DFT results

DFT-PBE gives MgCdSn2O6 [R3, No. 146] (remark: doubtful: it includes the strain energy of another functional's geometry) a ΔE_f of -1.66 eV atom⁻¹.